First-principles data

TASK on r2SCAN geometries gives c-Si (Fd-3m) at a substitutional Mn doping level of 7.7×10²⁰ cm⁻³ (atomic fraction 1.56%) (periodically repeated neutral impurity with -43m point symmetry, at the pure host's r2SCAN lattice constants, SOC not included) (remark: not checked against measurements; its carriers are neither clearly free nor bound; the valence band edge is ill-defined) a calculated mean energy of the lowest majority-spin impurity band in the gap (above the valence band edge) of 0.08 eV, a calculated bottom of the lowest majority-spin impurity band in the gap (above the valence band edge) of -0.17 eV, a calculated top of the lowest majority-spin impurity band in the gap (above the valence band edge) of 0.69 eV, a filling of the lowest majority-spin impurity band in the gap of 89 %, a share on Mn of the lowest majority-spin impurity band in the gap of 29 % and a share on Mn's neighbors of the lowest majority-spin impurity band in the gap of 29 %.